W(NtBu)2(NMe2)2 adsorbed on bare monoclinic HfO2(-111), coverage 0.57 per nm², intact; r2SCAN+rVV10; minimum N-Hf distance between adsorbate N and surface Hf: 2.43 Å; minimum W-O distance between adsorbate W and surface O: 2.10 Å; largest W-N bond length change upon adsorption: 0.175 Å; largest C-N bond length change upon adsorption: 0.047 Å; largest C-H bond length change upon adsorption: -0.011 Å